Simulation summary

DFT-LDA gives monoclinic ZrO2 an E − E(P42/nmc) of -17.20 meV/atom.